{"compound": "Zn3V2N5", "space_group": "Cmc21", "method": "DFT-r2SCAN", "volume [Å³/atom]": 11.5}
{"compound": "As2BaFeZn", "space_group": "P4/nmm", "system": "double counting: fixed, bands: r2scan, kelvin: 600", "method": "r²SCAN+DMFT at 600 K with a fixed double counting, paramagnetic", "paramagnet's gap by DMFT [eV]": 0.0, "paramagnet's largest lasting local moment along one axis by DMFT [μB]": 0.78, "largest instantaneous local moment along one axis by DMFT [μB]": 2.00}
{"compound": "Ag4F12Rb3 (310)", "space_group": "Im-3m", "method": "DFT-r2SCAN", "surface energy [J/m2]": 0.42}
{"compound": "Zr3RuB4", "space_group": "Pmmm", "method": "DFT-r2SCAN", "remark": "the magnetic order is undecided", "largest atomic moment [μB]": 0.12, "magnetisation [T]": 0.01, "size of the spin polarisation at Fermi level [%]": 16, "lead of parallel spins over the best other order [meV per magnetic atom]": 0.0}
{"compound": "O6Pb2TcTi", "space_group": "C2/m", "method": "DFT-r2SCAN", "net moment [μB/atom]": 0.00}
{"compound": "BCoTi", "space_group": "Pnma", "method": "DFT-r2SCAN", "density [g/cm³]": 6.37, "energy above competing phases [meV/atom]": 77, "cohesive energy [eV/atom]": 5.82, "states at Fermi level [per eV per atom]": 0.54}
{"compound": "Bi8O42Ru6Sr7", "space_group": "P3", "method": "DFT-r2SCAN", "density [g/cm³]": 6.22, "energy above competing phases [meV/atom]": 20, "cohesive energy [eV/atom]": 4.54}
{"compound": "Cs2PtF6", "space_group": "P-3m1", "method": "DFT-r2SCAN", "energy of formation [eV/atom]": -2.40}
{"compound": "NbS3V", "space_group": "P6_322", "method": "r²SCAN+rVV10", "volume [Å³/atom]": 17.4}
{"compound": "ReN (rhenium mononitride)", "space_group": "P-3m1", "method": "DFT-r2SCAN", "net moment [μB/atom]": 0.00}
{"compound": "chalcopyrite zinc silicon arsenide", "space_group": "I-42d", "method": "DFT-HSE06", "theoretical least direct gap [eV]": 1.77, "measured": "smallest direct gap 2.13 eV (300 K, A transition, electroreflectance)"}
{"compound": "AlCo4Mn3", "space_group": "Im-3m", "method": "DFT-r2SCAN", "shear modulus [GPa]": 124, "Young's modulus [GPa]": 309}